First-principles data

We ran r2SCAN meta-GGA on Li7NbN4 (space group P42/nmc) and found that its mean electron mass is 0.92 m_e.
We ran HSE06 hybrid DFT on LiTlOsCl6 (space group P-31c) and found that its calculated least direct gap is 1.61 eV.